DFT results

Formula; Symmetry; Theory; Result
K3Mn2Br2Cl5; I4/mmm, #139; DFT-HSE06; magnitude of the largest Mn magnetic moment within atomic spheres 4.44 μB
Ba2MnSi2O7Cl; P4bm, #100; DFT-HSE06; magnitude of the largest Mn magnetic moment within atomic spheres 3.28 μB
Rb2Co2PaO6; Cm, #8; DFT-HSE06; "magnitude of the largest Co magnetic moment within atomic spheres 2.80 μB; magnitude of the largest O magnetic moment within atomic spheres 0.26 μB"
Na2Cd2OsO6; C2/m; DFT-HSE06; magnitude of the largest Os magnetic moment within atomic spheres 0.93 μB
Ag5ZnF8; I-4, #82; DFT-HSE06; magnitude of the largest Ag magnetic moment within atomic spheres 0.57 μB
Ag2FeTeO6; P21/c, #14; DFT-HSE06; "magnitude of the largest Fe magnetic moment within atomic spheres 4.02 μB; magnitude of the largest Ag magnetic moment within atomic spheres 0.25 μB; magnitude of the largest O magnetic moment within atomic spheres 0.21 μB"
Ag3CrCl8; C222, #21; DFT-HSE06; "magnitude of the largest Cr magnetic moment within atomic spheres 2.75 μB; magnitude of the largest Ag magnetic moment within atomic spheres 0.41 μB; magnitude of the largest Cl magnetic moment within atomic spheres 0.15 μB"
InUCl5; C2/c, #15; DFT-HSE06; magnitude of the largest U magnetic moment within atomic spheres 1.86 μB
Ni2HTeO6; P1; DFT-HSE06; magnitude of the largest Ni magnetic moment within atomic spheres 1.70 μB
AlCrW2O8; P2/c, #13; DFT-HSE06; "magnitude of the largest Cr magnetic moment within atomic spheres 2.47 μB; magnitude of the largest W magnetic moment within atomic spheres 0.36 μB"
double perovskite LiLa2ReO6; -; DFT-HSE06; magnitude of the largest Re magnetic moment within atomic spheres 0.89 μB
Li4RhSnO6; C2, #5; DFT-HSE06; "magnitude of the largest Rh magnetic moment within atomic spheres 0.58 μB; magnitude of the largest O magnetic moment within atomic spheres 0.11 μB"
K2WCl6 (potassium hexachlorotungstate(IV)); C2/m, #12; DFT-HSE06; magnitude of the largest W magnetic moment within atomic spheres 1.21 μB
Na2CrH2F8; C2/m, #12; DFT-HSE06; magnitude of the largest Cr magnetic moment within atomic spheres 1.64 μB
MnAuCl4; C2/c, #15; DFT-HSE06; magnitude of the largest Mn magnetic moment within atomic spheres 3.79 μB
Rb3CoO3; P63/m, #176; DFT-HSE06; "magnitude of the largest Co magnetic moment within atomic spheres 2.72 μB; magnitude of the largest O magnetic moment within atomic spheres 0.32 μB"
TlAgScBr6; C2; DFT-HSE06; "magnitude of the largest Ag magnetic moment within atomic spheres 0.29 μB; magnitude of the largest Br magnetic moment within atomic spheres 0.14 μB"
Cs2VF6; Cmcm, #63; DFT-HSE06; magnitude of the largest V magnetic moment within atomic spheres 0.76 μB
Tl2NbCl6; I4/mmm, #139; DFT-HSE06; magnitude of the largest Nb magnetic moment within atomic spheres 0.62 μB
ScVSbO6; C2/c, #15; DFT-HSE06; magnitude of the largest V magnetic moment within atomic spheres 0.80 μB
ScTi4Se8; C2, #5; DFT-HSE06; magnitude of the largest Ti magnetic moment within atomic spheres 0.77 μB
CoSc6Br10; P-1, #2; DFT-HSE06; "magnitude of the largest Co magnetic moment within atomic spheres 0.94 μB; magnitude of the largest Sc magnetic moment within atomic spheres 0.16 μB"
Fe2Mo2O7(SeO3)2·H2O; C2/c; DFT-HSE06; "magnitude of the largest Fe magnetic moment within atomic spheres 4.01 μB; magnitude of the largest O magnetic moment within atomic spheres 0.11 μB"
Ti2V2O7; P1, #1; DFT-HSE06; "magnitude of the largest V magnetic moment within atomic spheres 1.42 μB; magnitude of the largest O magnetic moment within atomic spheres 0.13 μB"